## bare MgO(100), reaction NH3 → NH2* + H* (dissociative adsorption), 1.41 nm² cell
r²SCAN+rVV10 results
remark: the saddle covers only part of the step; the saddle may be that of another motion
Bader charge of the reacting Mg atom at the transition state: 1.75 e
Bader charge of the reacting O atom at the transition state: -1.72 e
Bader charge of the reacting N atom at the transition state: -1.16 e
Bader charge of the reacting H atom at the transition state: 0.38 e